crystal; system; functional; remark; initial-state chemical shift of the Ga 1s binding energy from its mean in the defect-free film [eV]
amorphous InGaZnO4 quenched at 270 K/ps; "Ga atom (neighbours O at 1.78, 1.84, 1.87 and 1.89 Å; nearest metal In at 2.81 Å), non-defective cell, melt-quench realization 1"; r2SCAN; "not checked against measurements; a learned potential made the glass"; 0.16